Simulation summary

Ag6AlSb (space group P4/mmm) by DFT (r2SCAN) → volume-normalized absorption cross section of a small nanosphere in water (400–700 nm) 19 μm²/μm³, volume-normalized absorption cross section of a small nanosphere in water (700–1350 nm) 3.1 μm²/μm³